According to r2SCAN, Al1 B1 Ir6 Mn1 (F-43m) has a shear modulus of 134 GPa and a Young's modulus of 346 GPa. At the r²SCAN+U level, Ag1 Fe1 Ni1 O5 Sn1 (Pmn2_1) shows a shear modulus of 41 GPa and a Young's modulus of 113 GPa. According to r2SCAN, antiperovskite Lu3AlC (Pm-3m) has a shear modulus of 82 GPa and a Young's modulus of 191 GPa. According to r²SCAN+rVV10, As4 Br2 O12 Sr3 (P-3) has a shear modulus of 28 GPa and a Young's modulus of 71 GPa. At the r²SCAN+U+rVV10 level, calcite-type FeBO3 (R-3c) shows a shear modulus of 105 GPa and a Young's modulus of 269 GPa. In the lab, FeBO3 (R-3c) shows a shear modulus of 115.1 GPa (trigonal, 298 K, Hill average from measured single-crystal stiffnesses, Brillouin scattering). According to r²SCAN+rVV10, Cl2 Mo5 O14 (P2_1) has a shear modulus of 26 GPa and a Young's modulus of 58 GPa. According to r2SCAN, MoFe3Al6Si2 (P4/mmm) has a shear modulus of 121.2 GPa and a Young's modulus of 283 GPa. At the r²SCAN+rVV10 level, FeCN4H7S (P-1) shows a shear modulus of 8 GPa and a Young's modulus of 21 GPa.